DFT results

At the r2SCAN+D3(BJ)-ATM level, CsClF$_2$ (Pnnm, #58) shows a ΔH$_f$ of -1.88 eV per atom.
According to HSE06, Ru$_5$Ga (Cmmm, #65) has a N(E) within ~0.2 eV of E$_F$ of 0.882 states/eV per atom.
According to HSE06, Ca2Pd (I4/mcm) has a N(E) within ~0.2 eV of E$_F$ of 0.440 states/eV per atom.
According to PBEsol, ZnGe$_2$O$_5$ (C2/c, #15) (remark: doubtful) has a m$_h$* (harmonic average over directions) of 2.377 mₑ.
At the r²SCAN level, Cu$_2$CdSnSeS$_3$ (Cm, #8) shows a ΔH$_f$ of -0.52 eV per atom.
At the r²SCAN level, Sc$_2$InGaN$_4$ (P3m1, #156) (+0.8% uniaxial deformation along [0001]) shows an energy relative to the unstrained structure of 0.226 meV atom⁻¹ and an applied uniaxial stress (σ > 0 for tension) of 0.872 GPa.
At the HISS level, Zr6PtPd (Pm-3) shows a theoretical band gap E$_g$ of 0.00 eV.
At the r²SCAN level, MgCdSSe (P3m1, #156) (under biaxial strain of -1.5% in the (0001) plane) shows a perpendicular strain ε$_⊥$ along the (0001) normal of 1.307 %.
At the TASK level, SrCu2SiTe4 (I222) shows a theoretical band gap E$_g$ of 0.27 eV.
At the PBEsol level, Pt$_3$IrSi$_2$ (Cm, #8) (remark: doubtful: it relaxed to a cell whose proportions differ from the given one's by over 8%) shows a bulk elastic modulus of 247 GPa.
At the rev-vdW-DF2 level, Ba$_2$SrMg$_2$As$_4$ (C2/m, #12) shows a ΔE$_{mix}$ vs. C2/m Ba$_3$Mg$_2$As$_4$ and C2/m Sr$_3$Mg$_2$As$_4$ of -10.33 meV atom⁻¹.
According to PBEsol, Mg$_2$CdZnO$_4$ (P$\bar{4}$m2, #115) (under biaxial strain of +1% in the (001) plane) has a cell volume per atom of 12.9 A^3/atom.
According to r²SCAN, trigonal Hg4SSeTe2 (P3m1) (remark: without LO-TO splitting) has a highest optical phonon frequency at Γ of 242 cm⁻¹.
At the LDA level, Hf$_2$Rh (P$\bar{3}$m1, #164) shows a N(E) within ~0.2 eV of E$_F$ of 1.355 states/eV per atom.
According to LDA, TaGe (Cmcm, #63) (remark: doubtful: it includes the strain energy of another functional's geometry) has a ΔH$_f$ of -0.12 eV per atom.
According to SevenNet-l3i5 (machine-learned potential), CaSc$_2$Au$_3$ (P4/mmm, #123) has a cell volume per atom of 21.2 A^3/atom.
At the PBEsol level, SrCaRh$_4$Sn$_4$ (Cmmm, #65) (+1.5% uniaxial deformation along [001]) shows a cell volume per atom of 21.8 A^3/atom.
According to r2SCAN+rVV10, TiNbAl2 (P4/mmm) has a ΔH$_f$ of -0.43 eV per atom.
At the PBEsol level, CaIrO3-type magnesium metasilicate (+1% uniaxial deformation along [010]) shows an energy relative to the unstrained structure of 0.859 meV atom⁻¹ and an applied uniaxial stress (σ > 0 for tension) of 3.800 GPa.
According to PBEsol, Mo$_3$Pd (Pm$\bar{3}$n, #223) has a Poisson's ratio (Hill) of 0.352, a polycrystalline longitudinal elastic wave velocity v$_l$ of 5.981 km s⁻¹, a shear sound speed (polycrystalline) of 2.860 km s⁻¹ and a Θ$_D$ (elastic) of 387.4 K.
At the BEEF-vdW level, VWS2Te2 (P3m1) (on the lattice of NbWS2Te2) shows a total magnetic moment per atom of 0.14 μ_B/atom.
According to LDA, SrNiGe (P4/nmm) (remark: doubtful: it includes the strain energy of another functional's geometry) has a ΔH$_f$ of -0.52 eV per atom.
According to HSE06, CsRbH$_2$Cl$_4$ (I422, #97) has a theoretical band gap E$_g$ of 6.60 eV.
At the N12 level, Cu$_3$ScS$_4$ (Cmmm, #65) shows a ΔH$_f$ of -0.49 eV per atom.